Simulation summary

When Cd at the Ag position (CdAg) (site 1 of 2) in Ag3Cu3Sn2 (space group Pmm2) (-0.75% biaxial strain in the (100) plane (indexed on the ordered cell), 16.7% Cd doping) is calculated with r²SCAN, the DOS near EF (about ±0.4 eV) is 0.249 states/eV per atom.
We ran LDA on P at the O position (PO) in MgO (magnesia) (space group I4/mmm) (+0.8% biaxial strain in the (001) plane, 1/27 doping) and found that its net spin magnetization integrated over the cell is 1 μB and its largest single-site spin moment (m_max) is 0.477 μB.
We ran PBE on P at the O position (PO) (next to 6 Mg) in Mg2ZnO3 (space group P-3m1) (1-in-27 replacement) and found that its lattice parameter a is 3.077 Å, its c-axis length is 7.453 Å, its mean distance between the dopant and its 6 nearest neighbours is 2.355 Å and its change in average atomic volume is 3.922 %.
When a neutral N-site vacancy (VN) (next to 3 Ga and 1 In) in InGa2Al2N5 (space group Cm) (supercell size: 30 atoms, reference: pure elements) is calculated with WC (remark: doubtful: it includes the strain energy of another functional's geometry), the E_form is 3.00 eV.
When a (100)-oriented surface of ordered GaP0.4As0.6 (space group Imm2) (5.9 Å thin film) is calculated with PBEsol, the valence band maximum below the vacuum level is 5.16 eV.
We ran PBEsol on a neutral Ga antisite on the Sc site (GaSc) (site 2 of 2) in ordered Sc0.75Ga0.25N (space group P4/mmm) (supercell size: 32 atoms, reference: pure elements) and found that its E_form is 4.29 eV.
When HfScW2VMo (space group Cm) is calculated with SCAN, the calculated bandgap is 0.00 eV.
When a sheet of YScCl2 (space group P2/m) (1 ML) is calculated with PBE+D3(BJ), the mean nearest-neighbour (NN) spacing is 2.597 Å, the vertical height h between the lowest and highest atoms is 6.177 Å, the lattice parameter a is 3.582 Å and the b-axis lattice constant is 6.064 Å.
When the (010) surface of In3P2Sb (space group Imm2) (19.3 Å film) is calculated with PBE (remark: doubtful: it includes the strain energy of another functional's geometry), the surface energy γ is 0.59 J m-2.
When a (11-20)-oriented surface of In4AlN2Sb3 (space group R3m) (8.3 Å thin film) is calculated with PBE, the valence band maximum below the vacuum level is 4.49 eV.
We ran PET-OMat-S (machine-learned potential) on I at the S position (IS) (site 1 of 3) in ordered PtS0.75Se1.25 (space group P3m1) (1-in-9 replacement) (remark: doubtful: it includes the strain energy of another functional's geometry) and found that its substitution energy is 0.67 eV.
We ran MACE-MPA-0 (machine-learned potential) on HfNi2GaAs (space group I4mm) and found that its mean atomic volume is 14.7 A^3/atom.
When a sheet of ordered GaTe0.5Se0.5 (space group P3m1) (1 ML) is calculated with PBE+D3(BJ) (remark: doubtful), the electron affinity (EA) is 4.17 eV.
We ran LDA on a (010)-oriented surface of CuIn2 (space group C2/m) (7.1 Å thin film) (remark: doubtful) and found that its DOS near EF (about ±0.2 eV) is 0.376 states/eV per atom.
When BiSbTeSe2 (space group R3m) is calculated with PET-OMat-S+D3(BJ) (machine-learned potential), the elastic stiffness constant C44 is 22.56 GPa, the highest phonon frequency at q = 0 for the cell used in the calculation is 179.1 cm⁻¹, the alloy formation enthalpy from the R3m parent compounds BiSbTe3 and BiSbSe3 is -18.11 meV per atom and the Poisson's ratio from the Hill-averaged bulk and shear moduli is 0.281.
We ran revPBE on the (010) surface of NbW3 (space group Cmmm) (9.0 Å film) (remark: doubtful: it includes the strain energy of another functional's geometry) and found that its surface energy γ is 2.82 J m-2.
When a (0001)-oriented surface of tistarite (titanium sesquioxide) (7.0 Å thin film) is calculated with r²SCAN, the DOS near EF (about ±0.2 eV) is 1.252 states/eV per atom.
When Bi at the Hg position (BiHg) in MnHg2S3 (space group I-4m2) (1-in-8 replacement) is calculated with r²SCAN (remark: doubtful: it includes the strain energy of another functional's geometry), the substitution energy is 1.11 eV.
We ran LDA on a (0001)-oriented surface of LiHg3 (space group P6_3/mmc) (9.4 Å thin film) and found that its mean nearest-neighbour (NN) spacing is 2.929 Å, its vertical distance between the film's topmost and bottommost nuclei is 7.132 Å and its closest atom–atom distance is 2.900 Å.
We ran BLYP+D3 on a (010)-oriented surface of BaGa2As2 (space group P2_1/c) (19.7 Å thin film) (remark: doubtful: it includes the strain energy of another functional's geometry) and found that its surface energy γ is 1.02 J m-2.
We ran r²SCAN+D3(BJ) on a sheet of Bi2InSbTe3Se3 (remark: doubtful) and found that its electron affinity (EA) is 4.71 eV.
We ran PBEsol on a neutral Ga antisite on the P site (GaP) in GaAlPN (space group Pmm2) (supercell size: 32 atoms, reference: pure elements) and found that its E_form is 2.31 eV.
We ran r²SCAN on a neutral Zn-site vacancy (VZn) (site 4 of 6) in Zn3SeTe2 (space group P3m1) (supercell size: 36 atoms, reference: pure elements) and found that its E_form is 2.38 eV.
When Pb at the Sb position (PbSb) in Bi3SbSeTe5 (space group P1) (1-in-4 replacement) is calculated with r²SCAN+rVV10, the lattice parameter a is 4.323 Å, the b-axis lattice constant is 7.502 Å, the c-axis length is 10.63 Å, the mean distance between the dopant and its 6 nearest neighbours is 3.184 Å and the change in average atomic volume is -0.012 %.